First-principles data

At the r²SCAN with HSE06 band edges level, a vanadium-on-Li substitution in antifluorite lithia shows a charge-state transition level (+4/+3) referenced to the VBM of 0.23 eV.
At the r²SCAN level, recoil-free γ-ray resonance absorption by gold-197 in Ca6AuN3 (P21/m, No. 11) shows a gold quadrupole splitting Δ of 1.29 mm/s, a main component Vzz of the EFG tensor at Au of 11.7 ×10²¹ V/m² and a quadrupole asymmetry parameter for gold of 0.49.
According to r²SCAN + spin-orbit coupling, Ba4SrTe5 (R-3m) has an undoped thermopower at 900 K with ∇T along c of -303 uV/K.
According to HSE06, Ag2Mn3O8 (C2/m, No. 12) has a computed bandgap of 0.15 eV.